formula & symmetry & case & theory & result \\
\hline
ordered Ta0.875Nb0.125N & P-6m2, No. 187 & - & r²SCAN+D3(BJ)+SOC & cell volume per atom 10 A^3/atom \\
titanium cobalt nickel silicide TiCo2NiSi2 & P21/m, No. 11 & (010)-oriented surface, 7.3 Å thick film & LDA (VWN) & near-Fermi-level density of states (DOS, window half-width ≈ 0.2 eV) 0.732 states/eV per atom \\
SnReS3Se & C2/m, No. 12 & - & BEEF-vdW & heat of formation -0.2 eV/atom \\
ordered InAs0.4Sb0.6 & C2/m, No. 12 & neutral oxygen interstitial, 30 atoms per supercell & LDA & near-Fermi-level density of states (DOS, window half-width ≈ 0.4 eV) 0.452 states/eV per atom \\
Hf-Ti-In compound Hf3Ti2In & Cmmm, No. 65 & - & r²SCAN+SOC & computed energy band gap 0.0 eV \\
Rh-Al compound Rh4Al & I4/m, No. 87 & tin on the aluminum site, 25% Sn doping & r2SCAN & lattice parameter a 6.019 Å; unit-cell edge length c 3.857 Å; mean distance between the dopant and its 12 nearest neighbours 2.748 Å; change in average atomic volume 2.112 % \\
ordered TaW0.5Mo0.5 & Fm-3m, No. 225 & neutral tungsten-on-tantalum antisite defect, 32 atoms per supercell & r²SCAN+SOC & near-Fermi-level density of states (DOS, window half-width ≈ 0.4 eV) 0.692 states/eV per atom \\
ditungsten trioxide (W2O3) & R-3c, No. 167 & - & PBEsol & near-Fermi-level density of states (DOS, window half-width ≈ 0.4 eV) 0.119 states/eV per atom \\
ordered Hf0.5Ti0.5Te & P-62m, No. 189 & - & PET-OMat-S (machine-learned potential) & B0 96 GPa \\
Mg3Sc2Ru & P4/mmm & Ca substituting for Mg (next to 12 Mg), 1 in 27 & r²SCAN+rVV10 & substitutional energy 0.3 eV \\
Pb2STe & R3m & (11-20) surface, 12.8 Å film & HSE06 & IP 5.0 eV \\
magnesium lanthanum oxide MgLa2O4 & Cmce, No. 64 & copper on the magnesium site, sublattice concentration 1/4 & PBEsol & computed largest energy gap near the Fermi level 0.934 eV; computed electronic gap between occupied and empty levels 0.934 eV \\